Computed values

| Crystal | System | Theory | Remark | Thermochemical threshold energy at 0 K [eV] |
|---|---|---|---|---|
| process SbOCl3(g) + e⁻ → SbOCl2(g) + Cl⁺(g) + 2e⁻ | - | r2SCAN-D4//ωB97X-D3(BJ) | not checked against measurements | 15.66 |
| gas-phase dissociative electron attachment e⁻ + SnMe3(OPh) → SnMe2(OPh)⁻ + CH3 | - | r2SCAN-D4//ωB97X-D3(BJ) | not checked against measurements | 0.32 |
| gas-phase dissociative electron attachment e⁻ + RhCp(CO)(NCMe) → Rh(CO)(NCMe) + Cp⁻ | NCMe: acetonitrile | ωB97M-V//ωB97X-D3(BJ) | not checked against measurements | 1.10 |
| gas-phase dissociative ionization e⁻ + HfCl(OMe)3 → HfCl(OMe)2 + OCH3⁺ (rearranged) + 2 e⁻ | - | ωB97M-V//ωB97X-D3(BJ) | not checked against measurements | 12.32 |
| the gas-phase dissociative electron attachment e⁻ + ZrH4 → ZrH3 + H⁻ | - | B2GP-PLYP-D3(BJ)//ωB97X-D3(BJ) | not checked against measurements | 2.49 |
| NH2⁺ + AlH + 2e⁻ fragmentation channel of gas-phase AlH(NH2) under electron impact | - | B2GP-PLYP-D3(BJ)//ωB97X-D3(BJ) | not checked against measurements | 14.18 |
| gas-phase dissociative electron attachment e⁻ + MoCl2(NMe2) → MoCl(NMe2) + Cl⁻ | - | B2GP-PLYP-D3(BJ)//ωB97X-D3(BJ) | not checked against measurements | 0.85 |
| gas-phase ion-pair formation e⁻ + SiMe3(NCO) → SiMe2(NCO)⁺ + CH3⁻ + e⁻ | - | PBE0-D3(BJ)//ωB97X-D3(BJ) | not checked against measurements | 10.46 |
| the gas-phase dissociative ionization e⁻ + TaF5(CO) → TaF4(CO) + F⁺ + 2 e⁻ | - | B2GP-PLYP-D3(BJ)//ωB97X-D3(BJ) | not checked against measurements | 23.39 |
| gas-phase dissociative ionization e⁻ + SiCl2(OtBu) → SiCl(OtBu) + Cl⁺ + 2 e⁻ | - | r2SCAN-D4//ωB97X-D3(BJ) | not checked against measurements | 16.08 |
| ion-pair production in the gas phase (e + SiHBr2I → SiBr2I⁺ + H⁻ + e) | - | B2GP-PLYP-D3(BJ)//ωB97X-D3(BJ) | not checked against measurements | 10.46 |
| process LaH3(g) + e⁻ → LaH2(g) + H⁺(g) + 2e⁻ | - | r2SCAN-D4//ωB97X-D3(BJ) | not checked against measurements | 16.40 |
| gas-phase dissociative ionization e⁻ + SiF2(NMe2) → SiF(NMe2)⁺ + F + 2 e⁻ | - | r2SCAN-D4//ωB97X-D3(BJ) | not checked against measurements | 13.33 |
| gas-phase dissociative electron attachment e⁻ + GeMe2I → GeMeI + CH3⁻ | - | ωB97M-V//ωB97X-D3(BJ) | not checked against measurements | 1.67 |
| the gas-phase dissociative ionization e⁻ + GeMe3I → GeMe3 + I⁺ + 2 e⁻ | - | r2SCAN-D4//ωB97X-D3(BJ) | not checked against measurements | 13.52 |
| the gas-phase dissociative ionization e⁻ + GeO → Ge + O⁺ + 2 e⁻ | - | PBE0-D3(BJ)//ωB97X-D3(BJ) | not checked against measurements; an atom's spin-orbit lowering may be too small | 20.29 |
| gas-phase dissociative ionization e⁻ + Si(CH2tBu)Cl3 → Si(CH2tBu)Cl2 + Cl⁺ + 2 e⁻ | - | r2SCAN-D4//ωB97X-D3(BJ) | not checked against measurements | 17.64 |
| free-electron attachment to vapor-phase HfF4(PH3) releasing one fluorine atom and leaving HfF3(PH3)⁻ as a loosely bound adduct of its fragments | - | PBE0-D3(BJ)//ωB97X-D3(BJ) | not checked against measurements | 5.92 |
| gas-phase dissociative ionization e⁻ + AlMe2(nPr) → AlMe(nPr)⁺ + CH3 + 2 e⁻ | - | r2SCAN-D4//ωB97X-D3(BJ) | not checked against measurements | 9.22 |
| electron-attachment-induced cleavage of vapor-phase ReH2 into neutral ReH and the atomic hydrogen anion | - | PBE0-D3(BJ)//ωB97X-D3(BJ) | not checked against measurements; a ground state's spin is unsure | 2.12 |
| ion-pair production in the gas phase (e + C2F → CF⁺ + C⁻ + e) | parent molecule: fluoroethynyl radical | r2SCAN-D4//ωB97X-D3(BJ) | not checked against measurements | 13.39 |
| the gas-phase ion-pair formation e⁻ + IrOF2 → IrF2⁺ + O⁻ + e⁻ | - | PBE0-D3(BJ)//ωB97X-D3(BJ) | not checked against measurements | 13.20 |
| the gas-phase dissociative ionization e⁻ + AsHF → AsF⁺ + H + 2 e⁻ | - | CCSD(T)//ωB97X-D3(BJ) | not checked against measurements | 12.09 |
| gas-phase dissociative electron attachment e⁻ + SiF2(OMe) → SiF(OMe) + F⁻ | - | CCSD(T)//ωB97X-D3(BJ) | not checked against measurements | 1.14 |
| process CrOF(g) + e⁻ → CrF(g) + O⁺(g) + 2e⁻ | - | PBE0-D3(BJ)//ωB97X-D3(BJ) | not checked against measurements | 18.63 |
| gas-phase electron-impact dissociative ionization V(O)H3 + e⁻ → V(O)H2⁺ (rearranged) + H + 2e⁻ | - | CCSD(T)//ωB97X-D3(BJ) | not checked against measurements; some of this molecule's thresholds have a large triples correction | 9.72 |
| gas-phase dissociative electron attachment e⁻ + ZrCl3(Me-amd) → ZrCl2(Me-amd) + Cl⁻ | Me-amd: N,N'-dimethylacetamidinato | PBE0-D3(BJ)//ωB97X-D3(BJ) | not checked against measurements | 1.18 |
| gas-phase ion-pair formation e⁻ + GaMe2(NHMe) → GaMe(NHMe)⁺ + CH3⁻ + e⁻ | - | CCSD(T)//ωB97X-D3(BJ) | not checked against measurements | 9.46 |
| ion-pair production in the gas phase (e + C2HF5 → CF3CHF⁺ + F⁻ + e) | parent molecule: pentafluoroethane | B2GP-PLYP-D3(BJ)//ωB97X-D3(BJ) | not checked against measurements | 11.23 |
| gas-phase dissociative electron attachment e⁻ + Ta(NMe2)5 → Ta(NMe2)4 + NMe2⁻ | - | PBE0-D3(BJ)//ωB97X-D3(BJ) | not checked against measurements | 2.32 |
| gas-phase dissociative electron attachment e⁻ + Si(OMe)2 → Si(OMe)⁻ + OCH3 | - | CCSD(T)//ωB97X-D3(BJ) | not checked against measurements | 4.37 |
| the gas-phase dissociative ionization e⁻ + AlMe2(SiCl3) → AlMe2 + SiCl3⁺ + 2 e⁻ | - | ωB97M-V//ωB97X-D3(BJ) | not checked against measurements | 11.03 |